Simulation summary

| Compound | Symmetry | System | Theory | Remark | Result |
|---|---|---|---|---|---|
| Sr3Au2Sn4 | C2/m | - | SOGGA | - | volume 27.5 Å^3/atom |
| Ni3InSnS2 | R-3m | - | SCAN+rVV10 | - | density of states N(E) averaged over approximately EF ± 0.4 eV 0.437 states/eV per atom |
| GaAlBAs₃ | Imm2 | (100) surface, 3.8 Å film | HSE06 | - | calculated energy band gap 1.91 eV |
| Ti₆RuFe | I4/mmm | (100) surface, 10.6 Å film | HSE06 | - | work function φ 4.16 eV |
| Sc4AgZnGa2 | R-3m | Ta substituting for Sc (8-fold site), 1 in 16 | PET-OMat-S (machine-learned potential) | - | energy of substitution 1.71 eV |
| TiPt | - | film with its surfaces parallel to the (110) planes, about 8 Å thick, with Ni for the outermost Pt | PBEsol | - | work function φ 4.04 eV |
| La₂Pt₄CuSi₃ | C222 | Ru_Pt (site 1 of 3), 1 in 12 | BEEF-vdW | doubtful: it includes the strain energy of another functional's geometry | energy of substitution 0.29 eV |
| Ba₃As₂O₈ | R-3m | P_O (2-fold site), 1 in 16 | HSE06 | doubtful: differences from other cells or methods may come from unequal k-meshes, smearings or other settings | largest atomic spin magnetic moment 0.357 Bohr magnetons |
| MoSTe | P-6m2 | neutral S_Te, 54-atom cell | HSE06 | - | calculated occupied-unoccupied gap 0.042 eV |
| ordered MgTe₀.₅S₀.₅ | Cmmm | - | HSE06 | - | B0 42 GPa |
| helvite (Be₃Mn₄Si₃O₁₂S) | - | - | PBEsol | not the ground state | calculated energy band gap 1.96 eV |
| RhSn₂ | I4/mcm | Ag_Rh, 1 in 8 | r2SCAN | - | density of states N(E) averaged over approximately EF ± 0.4 eV 0.365 states/eV per atom |